First-principles data

Calculations on the gas-phase reaction WCp2H2 → WCp2H + H with a collision-limit estimate on PBE0-D3(BJ) (remark: not checked against measurements) yield a log10(k∞,max/s⁻¹) at 200 °C of -15.9, a log10(k∞,max/s⁻¹) at 300 °C of -10.1 and a log10(k∞,max/s⁻¹) at 400 °C of -6.1.
With a collision-limit estimate on ωB97M(2)//PBE0-D3(BJ), we obtain for the gas-phase reaction [CaF2]2 → 2 CaF2 (remark: not checked against measurements) a log10(k∞,max/s⁻¹) at 200 °C of -11.5, a log10(k∞,max/s⁻¹) at 300 °C of -6.3 and a log10(k∞,max/s⁻¹) at 400 °C of -2.7.